Computed values

crystal, symmetry, system, theory, remark, isotropic ¹⁷O hyperfine coupling a [MHz], axial ¹⁷O hyperfine coupling b (A∥ = a + 2b) [MHz], quadrupole coupling eQVzz/h of ¹⁷O [MHz], net spin on the atom (in its Voronoi cell) [electrons]
α-quartz SiO2, -, "Al–F defect pair (Al_Si–F_O), charge -1, spin 1/2, about C1 symmetry, nucleus: O with 1 Si at 1.57 Å and 1 Al at 1.72 Å, 3.76 Å from the atom with the most spin", PBEsol on HSE06 geometries, this charge is never the stable one, -7.84, -1.65, -3.66, 0.015
monoclinic HfO2, P21/c, "vacancy of O next to a vacancy of O, charge -3, spin 1/2, on the O site with 4 Hf at a mean 2.20 Å and the O site with 4 Hf at a mean 2.20 Å, about Ci symmetry, nucleus: O with 3 Hf at 1.99 to 2.38 Å, 4.67 Å from the atom with the most spin, mean of 2 alike", DD-PBE0 on HSE06 geometries, -, -4.36, -0.46, -0.54, 0.003